DFT results

DFT (LDA) gives Mg2Sn2As3 (R3m) (remark: doubtful: it includes the strain energy of another functional's geometry) an energy of formation of -0.22 eV/atom. MACE-MPA-0 (machine-learned potential) predicts that CdGa$_{2}$In$_{2}$MgO$_{8}$ (Cm, monoclinic) has an energy of formation of -1.90 eV/atom. MACE-MPA-0 (machine-learned potential) gives Rb₃KSeS₄ (R3m) an energy of formation of -0.67 eV/atom. DFT (r2SCAN) predicts that Ge$_{2}$Pt$_{6}$Si (P$\bar{6}$, hexagonal) (remark: doubtful: it includes the strain energy of another functional's geometry) has an energy of formation of -0.45 eV/atom. DFT-PBE gives Br$_{3}$CsSc (Pm$\bar{3}$m, cubic) an energy of formation of -1.70 eV/atom. r2SCAN+rVV10 gives LaLuZr2O7 (Imma) an energy of formation of -3.81 eV/atom. rev-vdW-DF2 gives ScTaS6 (Pm) an energy of formation of -1.15 eV/atom. Measurements on PdTe2 (P-3m1) find a formation enthalpy of -75.75 kJ/mol, or -0.2617 eV/atom (298.15 K, solution calorimetry). DFT-PBEsol gives PdTe2 (P-3m1) an energy of formation of -0.37 eV/atom. DFT-PBEsol gives SnSiO4 (C2) an energy of formation of -2.10 eV/atom. r2SCAN+D3(BJ) gives GaInSb$_{2}$ (P3m1, trigonal) (remark: doubtful: it includes the strain energy of another functional's geometry) an energy of formation of -0.17 eV/atom. DFT-PBEsol predicts that melilite-type Ba$_{2}$Ge$_{2}$O$_{7}$Zn has an energy of formation of -2.27 eV/atom. DFT (LDA) predicts that pyrite-type PdSe$_{2}$ has an energy of formation of -0.30 eV/atom. DFT-PBE predicts that Ge$_{4}$TiV (F222, orthorhombic) has an energy of formation of -0.29 eV/atom. rev-vdW-DF2 predicts that Ge$_{2}$SbScTe$_{5}$ (P3m1, trigonal) has an energy of formation of -0.41 eV/atom. DFT-PBEsol gives Ge$_{2}$O$_{6}$Ti (C2, monoclinic) an energy of formation of -2.13 eV/atom. SevenNet-l3i5 (machine-learned potential) gives Cl$_{4}$MgZn (Pc, monoclinic) an energy of formation of -1.50 eV/atom.